1. C2H2 on Mo(111): optB88-vdW//rev-vdW-DF2 (remark: the same calculation in rev-vdW-DF2 missed its lab check on binding energies) harmonic free energy of adsorption at 10 Pa and 200 °C -2.04 eV, harmonic free energy of adsorption at 10 Pa and 300 °C -1.78 eV, harmonic free energy of adsorption at 10 Pa and 400 °C -1.52 eV
2. the reaction P(CH3)3* → P(CH3)2* + CH3* on Al-terminated θ-CuAl2(001): r2SCAN+rVV10//rev-vdW-DF2 (remark: the same calculation in rev-vdW-DF2 missed its lab check) energy barrier for the surface reaction from the adsorbed initial state 1.73 eV, apparent activation energy relative to the gas-phase reactant 0.41 eV
3. gas-phase bond fission of FeI(CO)2 yielding Fe(CO)2 + I: ωB97M-V//ωB97X-D3(BJ) (remark: not checked against measurements) ΔE_diss(0 K) 3.03 eV
4. amorphous In-Ga-Zn oxide (In:Ga:Zn = 10:1:1), O atom (of those within 4 Å) whose 1s level changes most at an O vacancy (charge +2): r2SCAN with a full core hole (remark: such values missed their lab check; a learned potential made the glass; some sites aren't minima in HSE06; some sites include a lasting rearrangement of the glass) site-averaged O K-edge XANES centroid (16 sites, range 528–548 eV, broadening 1 eV, aligned to the experimental ZnO peak) 538.19 eV, center of gravity of the O K-edge absorption spectrum between 528 and 548 eV (broadened by 1 eV, calibrated against the measured peak of ZnO, lowest of 16 sites) 537.74 eV, normalized first moment of the O K-edge XAS over 528–548 eV (1 eV broadening, energy axis aligned to the experimental ZnO peak, highest of 16 sites) 538.50 eV, 1σ spread of the O K-edge absorption centroid over 16 sites 0.25 eV, O K-edge XANES centroid over 528–548 eV, mean of the 3 sites coordinated to 3 In and 1 Zn, with 1 eV broadening and energies calibrated to the measured ZnO peak 537.87 eV, centroid of the O K-edge X-ray absorption spectrum between 528 and 548 eV, broadened by 1 eV, aligned to the experimental peak of ZnO and averaged over the 6 sites where O is coordinated by 4 In 538.15 eV
5. gaseous Ta(SiH3)F4, name: tetrafluoro(silyl)tantalum: binary-encounter-Bethe (BEB) theory on Hartree-Fock orbitals with an ωB97M-V threshold (remark: not checked against measurements; Hartree-Fock's electronic state may differ from DFT's) maximum total electron-impact ionization cross section 10.7 Å², electron ionization (EI) cross-section peak energy 96 eV
6. the gas-phase ion-pair formation e⁻ + In(tBu)2 → In(tBu)⁻ + tBu⁺ + e⁻: B2GP-PLYP-D3(BJ)//ωB97X-D3(BJ) (remark: not checked against measurements) thermodynamic energy threshold E_thr at 0 K 7.13 eV
7. gas-phase reaction TaBr5 + H2 → TaHBr4 + HBr: ωB97M-V//PBE0-D3(BJ) in PySCF (remark: not checked against measurements) molar enthalpy of reaction, Δ_rH_m, at 298 K 97.2 kJ mol⁻¹
8. amorphous phase of In-Ga-Zn-O with 4:1:1 cation stoichiometry, In atom (bonded to 5 O at 2.06 to 2.24 Å), defect-free, melt-quenched sample 1: r²SCAN (remark: such values missed their lab check, which had only other elements; a learned potential made the glass) indium-115 quadrupolar coupling C_Q 282 MHz, asymmetry η_Q of the quadrupole coupling tensor 0.23
9. α-Al2O3 (R-3c), interstitial O next to interstitial O, in its lowest form at each charge: r²SCAN (remark: the supercell may bias an open shell's anisotropy; not checked against measurements) lowest principal value of the defect elastic dipole, q = +1, Fermi energy at the valence-band maximum (expansion positive) 25.6 eV, P_2 (principal elastic dipole components ordered P_1 ≤ P_2 ≤ P_3, positive = expansive), q = +1, E_F = E_VBM 31.7 eV, largest elastic dipole eigenvalue at charge +1, Fermi energy at the valence-band maximum (positive if the lattice expands) 39.4 eV
10. wurtzite GaN (P63mc), interstitial Pt, in its lowest form at each charge: DD-r2SCAN (remark: not checked against measurements) lowest principal value of the force dipole tensor at defect charge q = 0 (positive when it dilates the crystal) 25.5 eV, P_2 (q = 0), elastic dipole tensor eigenvalue with P_1 ≤ P_2 ≤ P_3 (positive for expansion) 26.3 eV, highest principal component of the elastic dipole tensor, P_max (charge state 0, positive for expansion of the host) 36.4 eV
11. one nitrogen atom introduced into the amorphous WN structure, over-barrier hopping only, averaged over simulation cells: PBEsol + harmonic transition-state theory on rescaled r2SCAN geometries and vibrations (remark: not checked against measurements; a cell of the glass isn't fully settled; a saddle's energy may be too low, if the glass itself settled; one hop may have a higher saddle; leaves out a cell with no converged saddle; exchange with the host's own atoms wasn't searched, and may be easier; for H in metallic glasses such barriers are mostly above the measured ones; a learned potential made the glass; may be off by several orders of magnitude) log10 diffusivity (m²/s, 25 °C) -46.6, log10 diffusivity (m²/s, 100 °C) -38.5, log10 diffusivity (m²/s, 400 °C) -24.3
12. outward diffusion of F at the Al-terminated γ-TiAl(110) surface, indices of the four-atom cell, 1.5 F atoms/nm², from its most stable site up to 2.15 Å deep to that on the surface: r2SCAN+rVV10 on rescaled rev-vdW-DF2 geometries (remark: not checked against measurements; the slab may have a lower magnetic state) overall energy barrier without zero-point correction 0.57 eV